Simulation summary

[r²SCAN+rVV10] chalcopyrite LiInSe2 (I-42d): average volume per atom = 25.8 A^3/atom
[r²SCANh] Zn3Te2Se (Cc): theoretical electronic band gap = 2.26 eV
[r²SCAN] LaAu6Ga4 intermetallic (P-6m2): ΔH_f = -0.44 eV atom⁻¹
[r²SCAN+rVV10] InTaO3 (R-3): net magnetization = 0.00 μ_B/atom
[r²SCAN] AgCuI2 (I-42d): D_calc = 5.66 g/cc, energy relative to competing phases = 15 meV/atom, cohesive energy (E_coh) = 2.56 eV atom⁻¹
[r²SCAN] MgWRu2 (Fm-3m): average volume per atom = 14.5 A^3/atom
[band alignment (HSE06, as a correction to r²SCAN+rVV10)] Ag2ZnSiS4 (Pc), (0 1 0) surface: energy difference E_C − E(H⁺/H₂) at pH 7 (HSE06, vacuum scale) = 0.34 eV, HSE06 driving force for water oxidation at pH 7 = 1.43 eV, lower of the HER and OER driving forces at pH 7 for the most stable facet (HSE06) = 0.34 eV
[r²SCAN+U] sodium strontium iron fluoride (NaSrFeF6) (P2_12_12_1), (1 0 1) surface (remark: perhaps lowered by a distortion): γ_surf = 0.52 J/m2
[HSE] melilite-type Ba2MgSi2O7: theoretical electronic band gap = 6.35 eV [measured: Ba2MgSi2O7 (phase not stated): band gap 7.44 eV (approximate, host of Eu-doped phosphor, photoluminescence excitation)]
[r²SCAN] niobium vanadium phosphide (NbV15P64) (C2): shear modulus μ = 60 GPa, elastic modulus (E) = 146 GPa
[r²SCAN] zinc tungsten technetium nitride (Zn17W18TcN36) (Cm): shear modulus μ = 121 GPa, elastic modulus (E) = 319 GPa
[G₀W₀@r²SCAN] In2(CN2)3 (R-3c): theoretical E_g^QP (G₀W₀) = 4.26 eV